Calculated properties

| Compound | Case | Functional | Remark | Result |
|---|---|---|---|---|
| dissociation of adsorbed RuOF₄ into adsorbed RuOF₃ and F on B-precovered Ru(0001) (23.6 B atoms per nm²) | A = 1.02 nm² | harmonic transition-state theory on r²SCAN+rVV10//rev-vdW-DF2 | the same calculation in rev-vdW-DF2 missed its lab check on clean surfaces' barriers; the layer has a lower arrangement that the search missed; the search may have missed a lower arrangement of the layer; may be too fast, as any rise to the separated fragments isn't counted | base-10 logarithm of the reactive sticking coefficient at 300 °C 0.0 |
| Mo(PF₃)₆(ads) → Mo(PF₃)₅(ads) + PF₃(ads) on O-covered Mo(110), initial O coverage 6.8 atoms nm⁻² | A = 1.75 nm² | harmonic transition-state theory on RPBE//rev-vdW-DF2 | - | log10 of the reactive sticking coefficient at 300 °C, neglecting site blocking by the layer -22.0 |
| O₃* → O₂* + O* on Cp-precovered Rh(211) (1.7 Cp/nm²) | A = 1.78 nm² | harmonic transition-state theory on rev-vdW-DF2 | this method missed its lab check on clean surfaces' barriers; the search may have missed a lower arrangement of the layer; no saddle was found on the path | log10 of the reactive sticking coefficient at 300 °C, neglecting site blocking by the layer 0.0 |